DFT results

We ran HSE06 on tetragonal In2Cs3Br7 (I4/mmm, no. 139) and found that its theoretical energy gap is 0.00 eV.
We ran HSE06 on HfTcCoSn (F-43m) and found that its theoretical energy gap is 0.33 eV.
When monoclinic NpCsO4 (P21/c, no. 14) is calculated with r²SCAN, the theoretical energy gap is 1.49 eV.
When cubic ReTl2Cl6 (Fm-3m, no. 225) is calculated with HSE06, the theoretical energy gap is 2.67 eV.
We ran HSE06 on rhombohedral Sr2RbAtO6 (R-3, no. 148) and found that its theoretical energy gap is 2.96 eV.
We ran r²SCAN on orthorhombic NiTi (Pnma, no. 62) and found that its theoretical energy gap is 0.00 eV. Experimentally, NiTi (phase not stated) has a band gap of 0 eV (metallic, no gap).
We ran HSE06 on monoclinic V2LiCs3Cl9 (C2/m, no. 12) and found that its theoretical energy gap is 0.58 eV.
When monoclinic Pt4Ni3Mo2 (C2/m, no. 12) is calculated with r²SCAN, the theoretical energy gap is 0.00 eV.
When monoclinic MgBiCsSe3 (P21/m, no. 11) is calculated with HSE06, the theoretical energy gap is 2.24 eV.
We ran GW (G0W0 from r2SCAN) on Ca7H12Cl2 (P-6) and found that its theoretical energy gap is 6.07 eV.
When VInSn4 (P4/mcc) is calculated with r²SCAN, the theoretical energy gap is 0.00 eV.
We ran r²SCAN on tetragonal IrCo2Ti (P4/mmm, no. 123) and found that its theoretical energy gap is 0.00 eV.
We ran r2SCAN+rVV10 on TlCaTmBr6 (P-31c) (remark: 4f levels left out) and found that its theoretical energy gap is 4.11 eV.
We ran HSE06 on triclinic C9H8ClNO3 (P-1, no. 2) and found that its theoretical energy gap is 4.11 eV.
When tetragonal SnSbO4 (I41md, no. 109) is calculated with HSE06, the theoretical energy gap is 0.00 eV.
When tetragonal Al3AgAs2Se2 (P-4m2, no. 115) is calculated with GW (G0W0 from r2SCAN), the theoretical energy gap is 2.42 eV.